Calculated properties

* InGaZnO4 in a low-density amorphous state at 4.75 g/cm³, O atom (bonded to 2 In and 1 Ga; 3.93 Å from the defect) at an O vacancy holding one H (charge +1; as H on metal; the missing O was bonded to 1 In and 2 Ga; nearest metals In at 2.0 Å, Ga at 2.7 Å, Ga at 2.9 Å, Zn at 3.2 Å and Zn at 3.3 Å): HSE06 on r²SCAN geometries (remark: such values missed their lab check; a learned potential made the glass; includes a lasting rearrangement of the glass) nuclear quadrupole coupling constant C_Q of ¹⁷O 5.40 MHz
* dried a-SiO2 with strained, exposed Si sites and 1.4 free OH/nm², reaction aniline → NHPh* + H* (by N-H scission, opening one of the surface's Si-O bonds), 1.45 nm² surface unit cell: r²SCAN+rVV10 (remark: one patch of a glass that a learned potential made; the slab has a lower form) H–O separation at the saddle point for the bond that forms 1.49 Å, N–Si separation at the saddle point for the bond that forms 1.84 Å, N–H separation at the saddle point for the bond that breaks 1.10 Å, O–Si separation at the saddle point for the bond that breaks 2.35 Å, minimum possible magnitude of the transition state's imaginary frequency 225 1/cm, zero-point energy of the transition state less that of the separated reactants 0.02 eV